Computed values

crystal, system, method, remark, result
amorphous SiO₂ with a surface Si-CH₃ density of 4.1 nm⁻², "etch step (*O)3Si(CH3) + HCl(g) → (*O)3SiCl + CH4(g) (HCl replacing CH3), at the Si that starts bonded to O at 1.61, O at 1.64, O at 1.66 and C at 1.84 Å, whose 1.84 Å bond breaks, 1.45 nm² cell", HSE06-D3(BJ)//r2SCAN+rVV10, not checked against measurements; may include the release of crowding strain; one patch of a glass that a learned potential made; one site of one small amorphous model, "reaction energy (from the separated reactants to the separated products) -0.99 eV; reaction energy (from the separated reactants to the adsorbed products, before desorption) -1.23 eV; desorption energy of the gaseous product 0.24 eV"
"NH₂/NH-terminated amorphous Si₃N₄ (4.3 NH₂/nm², 4.3 NH/nm²)", "reaction N-H* + HfCp2Cl2 → N-Hf(C5H5)2Cl* + HCl (HfCp2Cl2 = dichlorobis(cyclopentadienyl)hafnium), 1.16 nm² cell", HSE06-D3(BJ)//r2SCAN+rVV10, not checked against measurements; its edge-sharing tetrahedra may be unusually reactive; one patch of a glass that a learned potential made; the slab has a lower form, reaction energy (from the separated reactants to the separated products) 0.37 eV
the reaction star-C4* → CCC* + C* on Al/Ir-terminated IrAl(110), star-C4: three bare carbon atoms around a fourth, r2SCAN+rVV10//rev-vdW-DF2, not checked against measurements, reaction energy (each species adsorbed separately) -0.81 eV
the reaction Ru(dmpd)* + H* → Ru* + Hdmpd* on Ru(0001), "Hdmpd: 2,4-dimethyl-1,3-pentadiene, dmpd: 2,4-dimethylpentadienyl", RPBE//rev-vdW-DF2, this method puts whole depositions too far uphill, reaction energy (each species adsorbed separately) 0.42 eV
the reaction SiH2F2* → SiHF2* + H* on Ni/Si-terminated NiSi(010) (axes b < a < c), -, optB88-vdW//rev-vdW-DF2, not checked against measurements, reaction energy (each species adsorbed separately) -0.51 eV
SiI₃CH₃(a) → CH₃(a) + SiI₃(a) on the Si-terminated (111) surface of TiSi₂ with the C54 structure, -, rev-vdW-DF2, not checked against measurements, reaction energy (each species adsorbed separately) -0.51 eV
uncovered Rh(111) surface, "reaction Me* + H* → CH4 (ligand's removal by adsorbed hydrogen; following CH4 → Me* + H*), 0.99 nm² cell", rev-vdW-DF2//r2SCAN+rVV10, not checked against measurements; its electronic state is in doubt; r2SCAN+rVV10's magnetism here may be an artefact; the reference surface isn't in its lowest form, "reaction energy (to the separated products) 0.06 eV; reaction energy (to the adsorbed products, before desorption) -0.07 eV; desorption energy of the gaseous product 0.13 eV"
bare Mo(110) slab, "reaction [CHO2]* + MoCl5 → Cl* + [CHO2]MoCl4* at a full inhibitor layer of HCOOH (bound by HCOOH → CHO2* + ½ H2; 7.2 per nm²), 1.54 nm² cell", r2SCAN+rVV10, not checked against measurements, reaction energy (from the separated reactants to the adsorbed products) -1.17 eV
the reaction Al(CH3CH(CH2)CH3)2(Me-amd)* → Al(CH3CH(CH2)CH3)(Me-amd)* + CH3CH(CH2)CH3* on Al-terminated RuAl(100), "Me-amd: N,N'-dimethylacetamidinate", RPBE//rev-vdW-DF2, this method puts whole depositions too far uphill, reaction energy (each species adsorbed separately) -0.53 eV
elementary step C₂H₄* → CH₂CH* + H* on CH-covered Ir(111) with 7.8 preadsorbed CH per nm², 1.03 nm² cell, rev-vdW-DF2, not checked against measurements, reaction energy (each species adsorbed separately) 0.02 eV
SiHCH₂CHCH₂(ads) → SiCH₂CHCH₂(ads) + H(ads) on Si-terminated CoSi₂(111), -, RPBE//rev-vdW-DF2, not checked against measurements, reaction energy (each species adsorbed separately) -0.57 eV
reaction Al(C2H5)2(dmap)* → Al(C2H5)(dmap)* + C2H5* on Al-terminated θ-CuAl2(001), dmap: 1-dimethylamino-2-propoxide, rev-vdW-DF2, this method puts whole depositions too far uphill, reaction energy (each species adsorbed separately) -0.15 eV
CH₃C(C)CH(ads) → CH₂C(C)CH(ads) + H(ads) on ε-TaN(101̄1) (N termination), -, RPBE//rev-vdW-DF2, not checked against measurements, reaction energy (each species adsorbed separately) 0.20 eV
Al(C₂H₅)₂F* → Al(C₂H₅)F* + C₂H₅* on the Al-terminated γ-TiAl (110) surface, -, rev-vdW-DF2, this method puts whole depositions too far uphill, reaction energy (each species adsorbed separately) 0.00 eV
MoF₆* + SiI₃* -> MoF₅* + SiFI₃* on Si-terminated Mo₃Si (110), -, rev-vdW-DF2, this method puts whole depositions too far uphill, reaction energy (each species adsorbed separately) -1.28 eV
amorphous Al₂O₃ with 7.2 OH/nm², "reaction [C4H7O2]* + MoCl5 → Cl* + [C4H7O2]MoCl4* at a full inhibitor layer of butanoic acid (bound by nPrCOOH + OH* → C4H7O2* + H2O; 4.5 per nm²), 1.11 nm² cell", rev-vdW-DF2//r2SCAN+rVV10, not checked against measurements; in the adsorbed product the ligand only bridges to the surface; one patch of a glass that a learned potential made; the slab has a lower form, reaction energy (from the separated reactants to the adsorbed products) -0.51 eV
H-passivated Ge(100)-2×1 with each dimer atom bonded to one H, "reaction Ge-H* + GeH4 → Ge-GeH3* + H2, 1.28 nm² cell", ωB97M-V//r2SCAN+rVV10, not checked against measurements; other bonds change too, reaction energy (from the separated reactants to the adsorbed products) -0.43 eV; reaction energy (from the separated reactants to the separated products) -0.39 eV; desorption energy of the gaseous product 0.05 eV
non-crystalline SiO₂ with 1 mol of OH per 6 mol of Si (simulation cell Si₃₆O₇₅H₆), "reaction Si-O + H2 → Si-H + H-O of one molecule with one Si-O bond, mean over 3 typical bonds", rev-vdW-DF2 on r2SCAN+rVV10 geometries, the same calculation in r2SCAN+rVV10 missed its lab check on reaction energies; the glass is a bond-switching model, "reaction energy (from the free gas and the empty glass, negative if favourable) 1.20 eV"
MoN(CO)₂* → MoN(CO)* + CO* on the Mo/N-terminated β-Mo₂N(001) surface, -, r2SCAN+rVV10//rev-vdW-DF2, this method puts whole depositions too far uphill, reaction energy (each species adsorbed separately) 0.39 eV
dissociation of adsorbed BN into adsorbed B and N on Si-terminated tetragonal WSi₂(112), -, optB88-vdW//rev-vdW-DF2, not checked against measurements; the surface itself rearranges; an adsorbed atom has sunk below the surface, reaction energy (each species adsorbed separately) -0.02 eV
bare W(110) slab, "reaction Hf(MeCp)2Me(OMe) → Hf(MeCp)2(OMe)* + Me* (Hf(MeCp)2Me(OMe) = methoxo(methyl)bis(methylcyclopentadienyl)hafnium) at a full inhibitor layer of butanal (bound by butanal → C4H7O* + ½ H2; 4.0 per nm²), 1.48 nm² cell", optB88-vdW//r2SCAN+rVV10, not checked against measurements, reaction energy (from the separated reactants to the adsorbed products) 1.21 eV
otherwise hydrogen-terminated 4H-SiC(0001) surface with steps one bilayer high, "reaction SiHCl3(g) → SiHCl2* + Cl* (dissociative adsorption) at two neighbouring atoms of a step's edge (bare C and bare C), 2.62 nm² cell", HSE06-D3(BJ)//r2SCAN+rVV10, not checked against measurements, reaction energy (from the separated reactants to the product) -1.94 eV
amorphous HfO₂ with 6.7 OH/nm², "reaction HfCp(NMe2)3 → Hf(C5H5)(NMe2)2* + NMe2* (HfCp(NMe2)3 = (cyclopentadienyl)tris(dimethylamido)hafnium), 1.19 nm² cell", HSE06-D3(BJ)//r2SCAN+rVV10, not checked against measurements; one patch of a glass that a learned potential made; the path is probably at a poor site, "reaction energy (from the separated reactants to the adsorbed products, with the surface annealed) -1.67 eV"
CH₃CH₂CH₂C* → CH₃CH₂CHC* + H* on N/Ti-terminated TiN(100), -, optB88-vdW//rev-vdW-DF2, not checked against measurements, reaction energy (each species adsorbed separately) 0.47 eV